{"formula": "monoclinic Sn₂VS₂Se₄", "sg": "Cm", "xc": "HSE06+D3(BJ)", "net magnetization [Bohr magnetons per atom]": 0.1}
{"formula": "In2MnTeO8", "sg": "Cmmm", "case": "(010) surface, 10.4 Å film", "xc": "HSE", "net magnetization [Bohr magnetons per atom]": 0.2}
{"formula": "wolframite-type iron(II) molybdate", "case": "(110) face, 3.6 Å film", "xc": "HSE", "net magnetization [Bohr magnetons per atom]": 0.7}
{"formula": "monoclinic Al₄Ni₂Co₃Ru₃", "sg": "P2/m", "case": "(100) face, 18.2 Å film", "xc": "r²SCAN", "net magnetization [Bohr magnetons per atom]": 0.4}
{"formula": "Ni2PtF8", "case": "(001) film, about 8 Å thick (on the ordered crystal's own axes), with H for the outermost F", "xc": "HSE", "net magnetization [Bohr magnetons per atom]": 0.4}
{"formula": "monoclinic Ni₃Pt₂Co", "sg": "Cm", "case": "(010) face, 6.6 Å film", "xc": "HSE", "net magnetization [Bohr magnetons per atom]": 1.0}
{"formula": "tetragonal FeCrV", "sg": "P4/nmm", "xc": "TM", "net magnetization [Bohr magnetons per atom]": 0.5}
{"formula": "orthorhombic Rh₇CoW", "sg": "Fmm2", "xc": "HSE", "net magnetization [Bohr magnetons per atom]": 0.1}
{"formula": "tetragonal Au₂Co₄Mn₂N", "sg": "I4/mmm", "xc": "r²SCAN", "net magnetization [Bohr magnetons per atom]": 1.4}
{"formula": "monoclinic V₂PtSe₆", "sg": "C2/m", "xc": "r²SCAN", "net magnetization [Bohr magnetons per atom]": 0.3}
{"formula": "monoclinic MnLiF₄", "sg": "P2₁/c", "case": "(010) face, 7.0 Å film", "xc": "HSEsol", "net magnetization [Bohr magnetons per atom]": 0.7}
{"formula": "trigonal Ni₇Co₂", "sg": "P-31m", "xc": "HSE12", "net magnetization [Bohr magnetons per atom]": 1.1}
{"formula": "tetragonal Fe₂PdNi₅", "sg": "I4/mmm", "xc": "HSE", "net magnetization [Bohr magnetons per atom]": 1.5}
{"formula": "Zr2CoS4", "sg": "Cm", "case": "(010) surface, 5.4 Å film", "xc": "HSE12s", "net magnetization [Bohr magnetons per atom]": 0.2}
{"formula": "ThCr2Si2-type HoFe2Si2", "sg": "I4/mmm", "case": "(100) surface, 3.9 Å film", "xc": "GGA-PBEsol", "remark": "doubtful", "net magnetization [Bohr magnetons per atom]": 1.3}
{"formula": "AlCr", "case": "thin film exposing the (110) face, about 11 Å thick, with Ga for the outermost Al", "xc": "GGA-PBEsol", "remark": "doubtful", "net magnetization [Bohr magnetons per atom]": 0.2}
{"formula": "orthorhombic PdV₄", "sg": "Fmmm", "case": "(100) face, 6.1 Å film", "xc": "GGA-PBEsol", "net magnetization [Bohr magnetons per atom]": 0.3}
{"formula": "Sc3FeC4", "sg": "Immm", "case": "(010) surface, 8.6 Å film", "xc": "HSE", "net magnetization [Bohr magnetons per atom]": 0.4}
{"formula": "Co2Ag2Cu", "sg": "C2/m", "case": "(001) surface, 16.6 Å film", "xc": "HSE12s", "net magnetization [Bohr magnetons per atom]": 0.9}
{"formula": "hexagonal PdEuP", "sg": "P6₃/mmc", "case": "(11-20) face, 6.2 Å film", "xc": "HSE", "remark": "doubtful: the cells may be in different spin or electronic states, so their differences needn't come from the stated change", "net magnetization [Bohr magnetons per atom]": 2.2}
{"formula": "tetragonal CoSmSb₂", "sg": "P4/nmm", "xc": "vdW-DF2", "net magnetization [Bohr magnetons per atom]": 1.6}
{"formula": "AuCu3-type GaPu₃", "case": "(111) face, 7.7 Å film", "xc": "EV93", "remark": "not the ground state", "net magnetization [Bohr magnetons per atom]": 4.4}
{"formula": "trigonal Ni₂PtCoSi₅", "sg": "P3m1", "case": "(11-20) face, 3.7 Å film", "xc": "HSE", "net magnetization [Bohr magnetons per atom]": 0.2}
{"formula": "EuTl3", "sg": "Pm-3m", "case": "(111) surface, 8.2 Å film", "xc": "GGA-PBEsol", "net magnetization [Bohr magnetons per atom]": 1.8}
{"formula": "HoNiGe2", "sg": "Cmcm", "xc": "HSE", "net magnetization [Bohr magnetons per atom]": 1.0}
{"formula": "monoclinic NaNiO₂ (sodium nickelate)", "sg": "P2₁/c", "xc": "DFT-LDA", "net magnetization [Bohr magnetons per atom]": 0.2}
{"formula": "cubic Fe₃As", "sg": "Pm-3m", "case": "(111) face, 6.2 Å film", "xc": "HSE", "net magnetization [Bohr magnetons per atom]": 2.3}
{"formula": "EuAu2Ge2", "sg": "I4/mmm", "case": "(100) surface, 4.4 Å film", "xc": "HSE", "net magnetization [Bohr magnetons per atom]": 1.5}
{"formula": "rhombohedral OsBaF₆", "sg": "R-3", "case": "(11-20) face, 7.5 Å film", "xc": "r2SCAN+D3(BJ)-ATM", "net magnetization [Bohr magnetons per atom]": 0.2}
{"formula": "monoclinic GaZnFe₄", "sg": "C2/m", "case": "(110) face, 7.0 Å film", "xc": "r²SCAN", "net magnetization [Bohr magnetons per atom]": 1.7}
{"formula": "monoclinic NiCuO₂", "sg": "C2/m", "xc": "HSE", "net magnetization [Bohr magnetons per atom]": 0.2}
{"formula": "hexagonal PdCo", "sg": "P-6m2", "measured": "PdCo (Fm-3m): saturation moment per atom = 1.16 μB (extrapolated to 0 K and infinite field, magnetic induction)", "xc": "GGA-PBEsol", "net magnetization [Bohr magnetons per atom]": 1.1}